First-principles data

antipolar orthorhombic (Pbca) ZrO₂ doped with 6.25 cat.% Si, lattice-matched to the polar phase's (001) plane under 0% biaxial strain, own minimum-energy orientation, cation disorder from a single Zr₃₀Si₂O₆₄ SQS
functional: r2SCAN+rVV10
mean Bader charge of Si: 3.28 e
mean Bader charge of Zr: 2.69 e
mean Bader charge of O: -1.36 e

amorphous Si₃N₄ with 4.3×10¹⁴ cm⁻² NH₂ and 4.3×10¹⁴ cm⁻² NH, reaction [C5H7O2]* + TiCl4 → Cl* + [C5H7O2]TiCl3 at a full inhibitor layer of acetylacetone (enol) (bound by Hacac + NH2* → C5H7O2* + NH3; 3.4 per nm²), supercell area of 1.16 nm²
functional: rev-vdW-DF2//r2SCAN+rVV10
remark: not checked against measurements; its edge-sharing tetrahedra may be unusually reactive; one patch of a glass that a learned potential made; the slab has a lower form
reaction energy (from the separated reactants to the adsorbed products): -1.16 eV
reaction energy (from the separated reactants to the separated products): -0.28 eV